Calculated properties

Task: estimate the DFT-PBE result for the (11-20) CrNiTe2 surface in P-3m1, trigonal (d_slab = 4.0 Å) (remark: doubtful).
Answer: magnetic moment per atom 0.5 μB/atom

Task: estimate the DFT (LDA) result for a nanosheet of SnGeSb4Se8 in C2/m, monoclinic (layer number N = 1).
Answer: electron affinity χ 5.2 eV

In the lab, RuAl (Pm-3m) shows a bulk modulus of 208 GPa.
Q: What does DFT-r2SCAN give for B2 ruthenium aluminide in Pm-3m, cubic?
A: The bulk elastic modulus is 221 GPa.

Task: estimate the PBE+U result for the (010) TiIrO4 surface in P21/c, monoclinic (d_slab = 9.7 Å) (remark: doubtful: it includes the strain energy of another functional's geometry).
Answer: surface energy σ 1.4 J/m2

Task: estimate the optB88-vdW result for the (010) NbMo surface in Cmmm, orthorhombic (d_slab = 13.8 Å) (remark: doubtful: it includes the strain energy of another functional's geometry).
Answer: surface energy σ 2.6 J/m2

Q: What does DFT-PBEsol give for the Bi_Ge defect in α-quartz germanium dioxide in P3221, trigonal (with 16.7% bismuth)?
A: The total magnetization of the cell is 1 Bohr magnetons and the largest local spin magnetic moment μ_spin is 0.254 Bohr magnetons.

Q: What does DFT (LDA) give for a neutral Sn-on-Ge antisite in Sn2GeSi5 in Amm2 (32-atom cell, from the pure elements) (remark: doubtful: it includes the strain energy of another functional's geometry)?
A: The defect formation enthalpy ΔHf is 0.3 eV.

Task: estimate the DFT-PBEsol result for YSc2AlN4 in Cm, monoclinic.
Answer: volume 11 Å³ per atom

Task: estimate the DFT-r2SCAN result for Sc4Al3Cu in Im-3m, cubic.
Answer: volume 19 Å³ per atom

Q: What does DFT-PBE give for the neutral Al_Sb defect in InAlAsSb in R3m, rhombohedral (periodic cell with 28 atoms)?
A: The average outward displacement of the defect's nearest neighbors is -0.095 Å and the maximum change in position of a host atom is 0.180 Å.

Q: What does LAK give for the neutral Vac_Ta defect in TaNb2N3 in P-6m2, hexagonal (periodic cell with 24 atoms)?
A: The density of states within about 0.4 eV of the Fermi energy is 0.214 states/eV per atom.

Q: What does PBE+D3(BJ) give for Ge substituting for Sb in Sb2Se2Te in R-3m (under +3% of biaxial strain in the (0001) plane (on the ordered crystal's own axes), 1 in 14)?
A: The a is 4.232 Å, the lattice constant c is 27.78 Å, the ⟨dNN⟩ (dopant site, 6-fold coordination) is 2.993 Å and the change in cell volume per atom is -0.665 %.

Q: What does DFT (LDA) give for the (100) TaNi3 surface in Pmmn, orthorhombic (d_slab = 8.5 Å)?
A: The density of states within about 0.2 eV of the Fermi energy is 0.708 states/eV per atom.

Q: What does DFT (LDA) give for the (100) TiBrCl surface in P4/nmm, tetragonal (d_slab = 11.0 Å)?
A: The largest local spin magnetic moment μ_spin is 1.438 Bohr magnetons.

Q: What does DFT-r2SCAN give for the Pb_Al defect (next to 3 P and 1 Sb) in ordered AlP0.5Sb0.5 in Pmm2, orthorhombic (sublattice concentration 1/12)?
A: The calculated HOMO-LUMO gap is 0.000 eV.

Q: What does DFT-PBEsol give for the B_C defect (site 2 of 2) in Si3CGe2 in Cm, monoclinic (with 25% boron)?
A: The density of states within about 0.4 eV of the Fermi energy is 0.122 states/eV per atom.